Calculated properties

Crystal & Symmetry & Method & ρ(300 K) [μΩ-cm] \\
\hline
orthorhombic Ti$_3$B$_3$N & Cmcm & r2SCAN meta-GGA & 37.1 \\